Calculated properties

[HSE06 with spin–orbit coupling] HgₓCd₁₋ₓS (x = 0.3125)/Zn₀.₇₅Cd₀.₂₅Se₀.₆₈₇₅Te₀.₃₁₂₅ interface (substrate: InP(110)): electron barrier from the first layer into the second = 0.811 eV, hole barrier from the first layer into the second = -0.678 eV, computed first layer's gap = 1.473 eV, computed second layer's gap = 1.607 eV
[HSE06 with spin–orbit coupling] In0.6875Ga0.3125P/In0.625Al0.375As on InP(001): electron barrier from the first layer into the second = -0.028 eV, hole barrier from the first layer into the second = -0.153 eV, computed first layer's gap = 1.329 eV, computed second layer's gap = 1.149 eV
[HSE06 with spin–orbit coupling] InAs₁₋ₓPₓ (x = 0.1875)/InAs interface (substrate: GaSb(001)): electron barrier from the first layer into the second = -0.090 eV, hole barrier from the first layer into the second = -0.041 eV, computed first layer's gap = 0.393 eV, computed second layer's gap = 0.263 eV
[HSE06 with spin–orbit coupling] Al0.1875Ga0.8125As0.3125P0.6875/GaP on GaP(001): electron barrier from the first layer into the second = 0.105 eV, hole barrier from the first layer into the second = 0.154 eV, computed first layer's gap = 1.959 eV, computed second layer's gap = 2.218 eV
[HSE06 with spin–orbit coupling] GaAs/InₓGa₁₋ₓAs (x = 0.3125) interface (substrate: GaAs(001)): electron barrier from the first layer into the second = -0.288 eV, hole barrier from the first layer into the second = -0.138 eV, computed first layer's gap = 1.304 eV, computed second layer's gap = 0.878 eV
[HSE06 with spin–orbit coupling] ZnS₁₋ₓSeₓ (x = 0.125)/ZnS₁₋ₓTeₓ (x = 0.0625) interface (substrate: ZnS₀.₉₃₇₅Te₀.₀₆₂₅(001)): electron barrier from the first layer into the second = -0.040 eV, hole barrier from the first layer into the second = -0.265 eV, computed first layer's gap = 3.168 eV, computed second layer's gap = 2.862 eV
[HSE06 with spin–orbit coupling] Cd₀.₆₂₅Mg₀.₃₇₅S₀.₅₆₂₅Te₀.₄₃₇₅/CdₓMg₁₋ₓSe (x = 0.75) interface (substrate: CdS₀.₅₆₂₅Se₀.₄₃₇₅(001)): electron barrier from the first layer into the second = -0.336 eV, hole barrier from the first layer into the second = 0.393 eV, computed first layer's gap = 1.776 eV, computed second layer's gap = 1.833 eV
[HSE06 with spin–orbit coupling] AlAs₁₋ₓPₓ (x = 0.125)/In₀.₆₂₅Al₀.₃₇₅As₀.₃₇₅P₀.₆₂₅ interface (substrate: GaAs(001)): electron barrier from the first layer into the second = 0.106 eV, hole barrier from the first layer into the second = -0.242 eV, computed first layer's gap = 1.974 eV, computed second layer's gap = 1.838 eV
[a dielectric-dependent hybrid with spin–orbit coupling] β-(AlₓIn₁₋ₓ)₂O₃ (x = 0.75)/β-Al₀.₇₅In₀.₅Ga₀.₇₅O₃ interface (substrate: β-Ga₂O₃(−201)): electron barrier from the first layer into the second = -0.798 eV, computed first layer's gap = 6.107 eV, computed second layer's gap = 4.969 eV
[HSE06 with spin–orbit coupling] In0.0625Al0.875Ga0.0625N/In0.1875Al0.375Ga0.4375N on GaN(0001): electron barrier from the first layer into the second = -0.980 eV, computed first layer's gap = 4.608 eV, computed second layer's gap = 3.201 eV
[a dielectric-dependent hybrid with spin–orbit coupling] SrSnO₃/YInO₃ interface (substrate: SrSnO₃(001)) (remark: this method failed a lab check: barrier for electrons): electron barrier from the first layer into the second = 1.269 eV
[HSE06 with spin–orbit coupling] Al0.1875Ga0.8125N/Al0.5Ga0.5N on GaN(0001): electron barrier from the first layer into the second = 0.363 eV, computed first layer's gap = 3.572 eV, computed second layer's gap = 4.121 eV
[HSE06 with spin–orbit coupling] Al0.5625Ga0.4375N/Al0.3125Ga0.6875N on AlN(0001): electron barrier from the first layer into the second = -0.339 eV, computed first layer's gap = 4.539 eV, computed second layer's gap = 3.965 eV
[HSE06 with spin–orbit coupling] AlAs0.1875Sb0.8125/In0.375Ga0.625As0.8125Sb0.1875 on GaSb(001): electron barrier from the first layer into the second = -1.119 eV, hole barrier from the first layer into the second = -0.236 eV, computed first layer's gap = 1.441 eV, computed second layer's gap = 0.085 eV
[HSE06 with spin–orbit coupling] InP/ZnSe₁₋ₓTeₓ (x = 0.625) interface (substrate: InP(110)) (remark: this method failed a lab check: barrier for electrons): electron barrier from the first layer into the second = 0.642 eV
[HSE06 with spin–orbit coupling] InₓGa₁₋ₓSb (x = 0.125)/AlAs₁₋ₓSbₓ (x = 0.75) interface (substrate: AlAs₀.₂₅Sb₀.₇₅(001)): electron barrier from the first layer into the second = 0.302 eV, hole barrier from the first layer into the second = 0.681 eV, computed first layer's gap = 0.491 eV, computed second layer's gap = 1.473 eV
[HSE06 with spin–orbit coupling] Si₁₋ₓGeₓ (x = 0.84375)/Si₁₋ₓGeₓ (x = 0.5625) interface (substrate: Ge(001)): electron barrier from the first layer into the second = -0.303 eV, hole barrier from the first layer into the second = 0.159 eV, computed first layer's gap = 0.844 eV, computed second layer's gap = 0.699 eV
[HSE06 with spin–orbit coupling] InₓGa₁₋ₓP (x = 0.375)/AlAs interface (substrate: GaAs(110)): electron barrier from the first layer into the second = -0.080 eV, hole barrier from the first layer into the second = 0.114 eV, computed first layer's gap = 1.935 eV, computed second layer's gap = 1.969 eV
[HSE06 with spin–orbit coupling] HgₓMg₁₋ₓS (x = 0.125)/ZnS₀.₅Se₀.₁₈₇₅Te₀.₃₁₂₅ interface (substrate: ZnSe(001)): electron barrier from the first layer into the second = 0.296 eV, hole barrier from the first layer into the second = -1.458 eV, computed first layer's gap = 3.415 eV, computed second layer's gap = 2.253 eV
[HSE06 with spin–orbit coupling] GaN/AlₓGa₁₋ₓN (x = 0.375) interface (substrate: AlN(0001)): electron barrier from the first layer into the second = 0.452 eV, computed first layer's gap = 3.325 eV, computed second layer's gap = 4.133 eV
[HSE06 with spin–orbit coupling] CdₓMg₁₋ₓS (x = 0.0625)/HgₓZn₁₋ₓS (x = 0.5) interface (substrate: GaAs(110)): electron barrier from the first layer into the second = -1.535 eV, hole barrier from the first layer into the second = -1.156 eV, computed first layer's gap = 4.265 eV, computed second layer's gap = 1.574 eV
[HSE06 with spin–orbit coupling] In0.625Al0.375As/In0.6875Al0.3125As0.625P0.375 on InP(110): electron barrier from the first layer into the second = 0.034 eV, hole barrier from the first layer into the second = 0.154 eV, computed first layer's gap = 1.162 eV, computed second layer's gap = 1.349 eV
[a dielectric-dependent hybrid with spin–orbit coupling] PbSn0.75Ti0.25O3/LaInO3 on PbSn0.75Ti0.25O3(001) (remark: this method failed a lab check: barrier for electrons): electron barrier from the first layer into the second = 1.139 eV
[a dielectric-dependent hybrid with spin–orbit coupling] NaTaₓNb₁₋ₓO₃ (x = 0.25)/LaAlₓSc₁₋ₓO₃ (x = 0.5) interface (substrate: NaTa₀.₂₅Nb₀.₇₅O₃(001)) (remark: this method failed a lab check: barrier for electrons): electron barrier from the first layer into the second = 2.913 eV
[a dielectric-dependent hybrid with spin–orbit coupling] SrHf0.75Ti0.25O3/CaZrO3 on KTaO3(001) (remark: this method failed a lab check: barrier for electrons): electron barrier from the first layer into the second = 1.100 eV
[a dielectric-dependent hybrid with spin–orbit coupling] KTaₓSb₁₋ₓO₃ (x = 0.25)/LaAlₓIn₁₋ₓO₃ (x = 0.25) interface (substrate: LaAl₀.₂₅In₀.₇₅O₃(001)) (remark: this method failed a lab check: barrier for electrons): electron barrier from the first layer into the second = 3.195 eV
[HSE06 with spin–orbit coupling] Si₀.₇₁₈₇₅Ge₀.₂₅Sn₀.₀₃₁₂₅/Si₁₋ₓSnₓ (x = 0.0625) interface (substrate: Si(110)): electron barrier from the first layer into the second = -0.076 eV, hole barrier from the first layer into the second = 0.120 eV, computed first layer's gap = 0.734 eV, computed second layer's gap = 0.778 eV
[HSE06 with spin–orbit coupling] Hg₀.₀₆₂₅Cd₀.₀₆₂₅Mg₀.₈₇₅S/ZnSe interface (substrate: ZnSe(001)): electron barrier from the first layer into the second = -0.068 eV, hole barrier from the first layer into the second = -1.280 eV, computed first layer's gap = 3.671 eV, computed second layer's gap = 2.323 eV
[HSE06 with spin–orbit coupling] Zn0.625Cd0.375Se/Hg0.1875Zn0.8125Se on GaAs(001): electron barrier from the first layer into the second = -0.072 eV, hole barrier from the first layer into the second = -0.090 eV, computed first layer's gap = 1.821 eV, computed second layer's gap = 1.659 eV
[HSE06 with spin–orbit coupling] In₀.₀₆₂₅Al₀.₄₃₇₅Ga₀.₅N/InₓGa₁₋ₓN (x = 0.1875) interface (substrate: GaN(10−10)): electron barrier from the first layer into the second = -0.758 eV, computed first layer's gap = 3.730 eV, computed second layer's gap = 2.484 eV
[HSE06 with spin–orbit coupling] GaP/GaAs₁₋ₓPₓ (x = 0.8125) interface (substrate: GaP(001)): electron barrier from the first layer into the second = -0.011 eV, hole barrier from the first layer into the second = -0.165 eV, computed first layer's gap = 2.218 eV, computed second layer's gap = 2.042 eV
[a dielectric-dependent hybrid with spin–orbit coupling] SrSnO₃/BaₓPb₁₋ₓSnO₃ (x = 0.5) interface (substrate: PrScO₃(001)) (remark: this method failed a lab check: barrier for electrons): electron barrier from the first layer into the second = -0.533 eV